Within detailed balance with unit sticking on rev-vdW-DF2, Mo(C6H6)2 adsorbed on the Mo (111) facet (remark: this method missed its lab check on binding energies) is found to have a log10 of the desorption rate constant in s⁻¹ (200 °C) of 0.9, a log10 of the desorption rate constant in s⁻¹ (300 °C) of 3.6 and a log10 of the desorption rate constant in s⁻¹ (400 °C) of 5.4.